Calculated properties

MnCoPtAl (F4̄3m), +0.5% equibiaxial strain in (110) by DFT-PBEsol -> orbital moment of the most magnetic element 0.028 μB, ΔE vs. the undeformed cell 0.701 meV atom⁻¹, mean in-plane normal stress in the tension-positive convention 1.808 GPa
Rh₂CoAs (I4/mmm) by DFT-PBEsol -> orbital moment of the most magnetic element 0.124 μB
NbMoRuCo (F-43m), -1.2% uniaxial strain along [111] by DFT-PBEsol -> orbital moment of the most magnetic element 0.037 μB, ΔE vs. the undeformed cell 1.058 meV atom⁻¹, axial stress under uniaxial loading (tensile positive) -2.666 GPa
MnTeS₂ (R3̄m) by DFT (r2SCAN) (remark: doubtful) -> orbital moment of the most magnetic element 0.004 μB
Co2PtPd (P4/nmm) by DFT (LDA) -> orbital moment of the most magnetic element 0.077 μB, VRH Poisson's ratio 0.297, aggregate compressional wave velocity V_P 5.467 km s⁻¹, S-wave velocity of the polycrystalline material 2.935 km s⁻¹, Debye temperature Θ_D from the average sound velocity 421.4 K
CoPt3 (Pm-3m), +1% uniaxial strain along [001], other dimensions held by DFT-PBEsol -> orbital moment of the most magnetic element 0.058 μB, ΔE vs. the undeformed cell 1.633 meV atom⁻¹, axial stress under uniaxial loading (tensile positive) 3.638 GPa
MnFe2MgN (P4/mmm) by SOGGA -> orbital moment of the most magnetic element 0.032 μB, VRH Poisson's ratio 0.266, aggregate compressional wave velocity V_P 7.404 km s⁻¹, S-wave velocity of the polycrystalline material 4.183 km s⁻¹, Debye temperature Θ_D from the average sound velocity 629.8 K
MoMnIrGe (F4̄3m), uniaxial strain ε = -1% along [001] by DFT-PBEsol (remark: doubtful) -> orbital moment of the most magnetic element 0.057 μB, ΔE vs. the undeformed cell 0.945 meV atom⁻¹, axial stress under uniaxial loading (tensile positive) -2.146 GPa
MoRuFe₂ (P4/mmm) by DFT-PBEsol (remark: not the ground state) -> orbital moment of the most magnetic element 0.028 μB
NbMnRuGa (F4̄3m), biaxially strained by -4.5% in the (001) plane, cell otherwise fixed by DFT (LDA) -> orbital moment of the most magnetic element 0.012 μB, ΔE vs. the undeformed cell 106.0 meV atom⁻¹, mean in-plane normal stress in the tension-positive convention -30.30 GPa
CrCo₂Ge (Fm3̄m), biaxially strained by -4.5% in the (110) plane, cell otherwise fixed by DFT-PBEsol -> orbital moment of the most magnetic element -0.006 μB, mean in-plane normal stress in the tension-positive convention -32.23 GPa
Fe₂NiB₂ (P4/mbm) by DFT (r2SCAN) (remark: doubtful) -> orbital moment of the most magnetic element 0.043 μB
Co₃Ga (Pm3̄m), +2% equibiaxial strain in (001) by DFT-PBEsol -> orbital moment of the most magnetic element 0.084 μB, ΔE vs. the undeformed cell 2.024 meV atom⁻¹, mean in-plane normal stress in the tension-positive convention 1.149 GPa
MnPt5Sb (P4/mmm) by DFT (LDA) -> orbital moment of the most magnetic element 0.057 μB, VRH Poisson's ratio 0.337, aggregate compressional wave velocity V_P 4.412 km s⁻¹, S-wave velocity of the polycrystalline material 2.188 km s⁻¹, Debye temperature Θ_D from the average sound velocity 289.4 K
MnRhCoSi (F4̄3m), -1% equibiaxial strain in (001) by DFT (LDA) -> orbital moment of the most magnetic element 0.034 μB
VFeRhPt (Pmmm) by DFT-PBEsol (remark: doubtful) -> orbital moment of the most magnetic element 0.056 μB
L10 FeNi by DFT-PBEsol -> orbital moment of the most magnetic element 0.052 μB
L10 FeNi₂Ga (I4/mmm) by DFT-PBEsol -> orbital moment of the most magnetic element 0.059 μB
CoRh (P4/nmm) by DFT-PBEsol -> orbital moment of the most magnetic element 0.066 μB, VRH Poisson's ratio 0.267, aggregate compressional wave velocity V_P 6.250 km s⁻¹, S-wave velocity of the polycrystalline material 3.523 km s⁻¹, Debye temperature Θ_D from the average sound velocity 509.3 K
FeCo₂Al (P4/mmm), fixed FeCo₂Sn cell by DFT-PBEsol -> orbital moment of the most magnetic element 0.065 μB
Co₂GaGe (Fm3̄m), uniaxial strain ε = +1.5% along [111] by DFT-PBEsol -> orbital moment of the most magnetic element 0.025 μB, ΔE vs. the undeformed cell 1.180 meV atom⁻¹, axial stress under uniaxial loading (tensile positive) 2.121 GPa
Ti₂MnFeIr₂Al₂ (P4̄m2) by rVV10 -> orbital moment of the most magnetic element 0.070 μB, VRH Poisson's ratio 0.282, aggregate compressional wave velocity V_P 5.948 km s⁻¹, S-wave velocity of the polycrystalline material 3.276 km s⁻¹, Debye temperature Θ_D from the average sound velocity 454.1 K
VMnIrRh (Pmmm) by DFT-PBEsol (remark: doubtful) -> orbital moment of the most magnetic element 0.036 μB
TiNiCo₂ (P4/mmm) by DFT-PBEsol -> orbital moment of the most magnetic element 0.049 μB
Fe₉Co₂Pd (P4/mmm) by DFT (LDA) -> orbital moment of the most magnetic element 0.056 μB, VRH Poisson's ratio 0.320, aggregate compressional wave velocity V_P 6.190 km s⁻¹, S-wave velocity of the polycrystalline material 3.185 km s⁻¹, Debye temperature Θ_D from the average sound velocity 477.6 K
L10 iron platinum (P4/mmm), at 2 GPa by DFT-PBEsol -> orbital moment of the most magnetic element 0.061 μB
MnIrNiAl (Pmmm) by DFT-PBEsol -> orbital moment of the most magnetic element 0.029 μB
Ti₃MoRu₃Co (P4mm) by DFT (r2SCAN) (remark: doubtful) -> orbital moment of the most magnetic element 0.057 μB
CuFeSb (P4/nmm) by rVV10 -> orbital moment of the most magnetic element 0.083 μB, VRH Poisson's ratio 0.308, aggregate compressional wave velocity V_P 4.317 km s⁻¹, S-wave velocity of the polycrystalline material 2.273 km s⁻¹, Debye temperature Θ_D from the average sound velocity 297.3 K
VFeCoGa (F4̄3m), uniaxial strain ε = +0.8% along [001] by DFT-PBEsol -> orbital moment of the most magnetic element 0.004 μB, ΔE vs. the undeformed cell 0.160 meV atom⁻¹, axial stress under uniaxial loading (tensile positive) 0.543 GPa
MnPd₂In (I4/mmm) by DFT (LDA) -> orbital moment of the most magnetic element 0.030 μB
Mn₂CoGe (P4/mmm), +3% equibiaxial strain in (001) by BEEF-vdW -> orbital moment of the most magnetic element 0.022 μB, ΔE vs. the undeformed cell 9.952 meV atom⁻¹, mean in-plane normal stress in the tension-positive convention 3.599 GPa